* Ti(HF)NF₂(a) → TiNF₂(a) + HF(a), TiN(100), N/Ti termination: rev-vdW-DF2 (remark: freeing the products takes more than this barrier; a reactant or product has no intact minimum) Ti–F distance in the transition state, breaking bond 3.69 angstrom, TS imaginary mode frequency with a frozen slab (absolute value) 30 1/cm, net charge on the adsorbate at the saddle point (Bader partitioning) -0.88 e, ΔZPE‡ (forward) 0.00 eV
* conversion of adsorbed TiF₄ and adsorbed SiCl₃ into adsorbed TiF₃ and adsorbed SiCl₃F on Si-terminated C54-TiSi₂(111): rev-vdW-DF2 (remark: a lower path, on which other bonds change too, may exist; further bonds break past the saddle) Ti–F distance in the transition state, breaking bond 1.94 angstrom, TS F···Si distance (bond formation) 2.16 angstrom, TS imaginary mode frequency with a frozen slab (absolute value) 139 1/cm, net charge on the adsorbate at the saddle point (Bader partitioning) -1.20 e, ΔZPE‡ (forward) -0.02 eV
* elementary step Al(CH₃)₂* + TiF₄* → Al(CH₃)₂F* + TiF₃* on Al-terminated Al₃Ti(110): rev-vdW-DF2 (remark: the saddle has no imaginary mode on a rigid slab) Ti–F distance in the transition state, breaking bond 3.24 angstrom, TS Al···F distance (bond formation) 1.92 angstrom, net charge on the adsorbate at the saddle point (Bader partitioning) -2.03 e, ΔZPE‡ (forward) -0.02 eV
* elementary step Al(CH₃)₂* + TiF₄* → Al(CH₃)₂F* + TiF₃* on the Al-terminated (110) surface of γ-TiAl: rev-vdW-DF2 Ti–F distance in the transition state, breaking bond 2.70 angstrom, TS Al···F distance (bond formation) 2.00 angstrom, TS imaginary mode frequency with a frozen slab (absolute value) 70 1/cm, net charge on the adsorbate at the saddle point (Bader partitioning) -2.13 e, ΔZPE‡ (forward) -0.01 eV